| Compound | System | Functional | Remark | Result |
|---|---|---|---|---|
| substitutional P_Si at the coincidence-site interface of C54-structure TiSi2(001) with a graphene bilayer | 0.59 nm² of interface per solute atom, supercell of 1:4 surface unit cells, rotated 0.1°, graphene strain -2.8% and -3.4%, cell setting with a shortest and c longest | r²SCAN+rVV10 | not checked against measurements; an idealized interface, with no sites tried inside the graphene | segregation energy at the most stable site, relative to a substitutional site in bulk TiSi2 (negative = favorable segregation) -0.68 eV |
| Ru substituting for Si at the (101) twin boundary in C54 TiSi2 | substituting for Si 2.1 Å from the boundary plane, one solute atom per 0.80 nm², with a the shortest axis and c the longest | DFT (r2SCAN) | not checked against measurements | segregation energy E_seg (zero: solute substituting in bulk TiSi2, negative: bound) -0.03 eV |
| Co_Ti substitutional defect at the coherent heterointerface of C54 TiSi2(001) and α-quartz SiO2(0001) (O-terminated) | substituting on the most open Ti site, one solute atom per 0.59 nm², matched at 1:1 surface cells, rotated by 0.1°, SiO2 strained by -2.9% and -3.4%, with a the shortest axis and c the longest | DFT (r2SCAN) | not checked against measurements; an idealized interface, with no sites tried inside the SiO2 | segregation energy E_seg (zero: solute substituting in bulk TiSi2, negative: bound) -0.92 eV |
| Co substituting for Ti at the coincidence interface of C54 TiSi2(001) with Ti-terminated TiN(111) | substituting on the most compressed Ti site, one solute atom per 1.38 nm², matched at 7:19 surface cells, rotated by 4.2°, TiN strained by -3.1% and -3.6%, with a the shortest axis and c the longest | DFT (r2SCAN) | not checked against measurements; an idealized interface, with no sites tried inside the TiN; the host has moments that may be an artifact; the interface was relaxed in a higher electronic state | segregation energy E_seg (zero: solute substituting in bulk TiSi2, negative: bound) -0.46 eV |